Simulation summary

- niobium monoselenide [P6_3/mmc], lattice parameters set to NbS values: LDA theoretical band gap 0.00 eV
- AuFe2Y3 [P4/mmm]: HSE theoretical band gap 0.00 eV
- MgVO3 [Cmcm], -2% biaxial strain in the (010) plane: DSH theoretical band gap 6.96 eV
- Cd2Cu2Ba2Te5 [P-1]: HSE theoretical band gap 1.60 eV
- Al4GaN5 [I-4], uniaxially strained by +3% along [110]: MGGAC theoretical band gap 4.07 eV
- Bi2ZrHf3As2 [P3m1]: HSE theoretical band gap 0.00 eV
- Sn3SeSTe [C2/c], lattice parameters set to Pb3SeSTe values: r²SCAN theoretical band gap 0.00 eV
- hexagonal tungsten carbide [P-6m2], (11-20)-plane biaxial strain: -1.5%: GGA-PBEsol theoretical band gap 0.00 eV; vs experiment: unstrained WC (P-6m2): band gap 0 eV (a metal, no gap)